Simulation summary

Task: estimate the r²SCAN result for copper substituted for nickel at the (111) twin boundary in MnP-structured NiSi (replacing Ni at the most open boundary site, coverage of one solute atom per 1.14 nm²) (remark: not checked against measurements).
Answer: ΔE$_{seg}$ from a substitutional site in bulk NiSi (negative = attractive) -0.47 eV